Computed values

formula & symmetry & functional & result \\
\hline
cubic TiWCrMn & F$\bar{4}$3m, cubic & r²SCAN & Ti-3d N(E$_{F}$) per eV per Ti atom 0.44; W-5d N(E$_{F}$) per eV per W atom 0.19; Cr-3d N(E$_{F}$) per eV per Cr atom 0.80; Mn-3d N(E$_{F}$) per eV per Mn atom 0.50 \\
tetragonal MgCdMnCl$_{6}$ & P4$_{2}$nm, tetragonal & r²SCAN+U & largest magnetic moment from the spin density integrated over an atomic sphere 4.50 Bohr magnetons; total energy of the lowest non-AM ordering minus that of the lowest AM ordering -0.7 meV per magnetic atom \\
Sc3MgCo & P21/m & r²SCAN & cell volume per atom 21.6 Å^3/atom \\
trigonal Sr$_{2}$SeAt$_{2}$ & P$\bar{3}$m1, trigonal & r²SCAN+rVV10 & ΔH$_{f}$ -1.94 eV per atom \\